Computed values

single Nb atom adsorbed on Au(111) by transition-state theory on RPBE with r²SCAN+rVV10's prefactor (remark: the same calculation in r2SCAN+rVV10 missed its lab check on barriers; the adatom is metastable, as it's lower once it enters or rearranges the surface; the prefactor is assumed, and may be tenfold off; only a scale, as the barrier is under 3 kT) -> Γex per path for adatom exchange with a surface atom at 100 °C 2.1e+11 s⁻¹, Γex per path for adatom exchange with a surface atom at 250 °C 4.7e+11 s⁻¹, Γex per path for adatom exchange with a surface atom at 400 °C 7.3e+11 s⁻¹
single Pd atom adsorbed on Pt(100) by transition-state theory on RPBE with r²SCAN+rVV10's prefactor (remark: the same calculation in r2SCAN+rVV10 missed its lab check on barriers; the prefactor is assumed, and may be tenfold off) -> Γex per path for adatom exchange with a surface atom at 25 °C 180 s⁻¹, Γex per path for adatom exchange with a surface atom at 100 °C 20000 s⁻¹, Γex per path for adatom exchange with a surface atom at 250 °C 4.3e+06 s⁻¹, Γex per path for adatom exchange with a surface atom at 400 °C 8.3e+07 s⁻¹
lone Mo atom adsorbed on Al(111) with both in-plane lattice constants expanded by 1.5% by transition-state theory on PBEsol with r²SCAN+rVV10's prefactor (remark: not checked against measurements; functionals disagree on its spin; the prefactor is assumed, and may be tenfold off; only a scale, as the barrier is under 3 kT) -> Γex per path for adatom exchange with a surface atom at 250 °C 2.2e+11 s⁻¹, Γex per path for adatom exchange with a surface atom at 400 °C 4.1e+11 s⁻¹
isolated W adatom on a pseudomorphic Ru monolayer on Mo(110) by transition-state theory on PBEsol (remark: not checked against measurements; probably depends on the cell's size; the added element's arrangement is assumed; the prefactor is assumed, and may be tenfold off) -> Γex per path for adatom exchange with a surface atom at 25 °C 22000 s⁻¹, Γex per path for adatom exchange with a surface atom at 100 °C 1.4e+06 s⁻¹, Γex per path for adatom exchange with a surface atom at 250 °C 1.7e+08 s⁻¹, Γex per path for adatom exchange with a surface atom at 400 °C 2.5e+09 s⁻¹
isolated Co adatom on a pseudomorphic Zn monolayer on Cu(100) by transition-state theory on r²SCAN+rVV10 (remark: not checked against measurements; the search for paths was incomplete; the adatom is metastable, as it's lower once it enters or rearranges the surface; a lower route may have been missed; the adatom is partly embedded, or the surface buckles under it; the added element's arrangement is assumed; the prefactor is assumed, and may be tenfold off) -> Γex per path for adatom exchange with a surface atom at 25 °C 640 s⁻¹, Γex per path for adatom exchange with a surface atom at 100 °C 58000 s⁻¹, Γex per path for adatom exchange with a surface atom at 250 °C 9.8e+06 s⁻¹, Γex per path for adatom exchange with a surface atom at 400 °C 1.7e+08 s⁻¹
single Ti atom adsorbed on Ag(100) by transition-state theory on r²SCAN+rVV10 (remark: this method missed its lab check on barriers; the prefactor is assumed, and may be tenfold off) -> Γex per path for adatom exchange with a surface atom at 25 °C 1400 s⁻¹, Γex per path for adatom exchange with a surface atom at 100 °C 110000 s⁻¹, Γex per path for adatom exchange with a surface atom at 250 °C 1.7e+07 s⁻¹, Γex per path for adatom exchange with a surface atom at 400 °C 2.9e+08 s⁻¹
a single Co adatom on Ru(0001) with Pb in a quarter of its top layer by transition-state theory on PBEsol (remark: not checked against measurements; a lower site may have been missed; the adatom is metastable, as it's lower once it enters or rearranges the surface; the added element's arrangement is assumed; the prefactor is assumed, and may be tenfold off) -> Γex per path for adatom exchange with a surface atom at 25 °C 3.1e-07 s⁻¹, Γex per path for adatom exchange with a surface atom at 100 °C 0.0024 s⁻¹, Γex per path for adatom exchange with a surface atom at 250 °C 67 s⁻¹, Γex per path for adatom exchange with a surface atom at 400 °C 19000 s⁻¹